{"compound": "(110)-oriented AsIn2N surface", "space_group": "Pmc21, no. 26", "system": "16.9 Å film", "method": "BEEF-vdW", "ionization potential [eV]": 5.10}